Computed values

rhombohedral ordered In₀.₅Ga₀.₅Te (R3m), temperature: 600, bands: hse06, doping: 19 by r2SCAN's bands fitted to HSE06's (with spin-orbit coupling) -> band gap of the bands used, in HSE06 with spin-orbit coupling, negative for an overlap 0.65 eV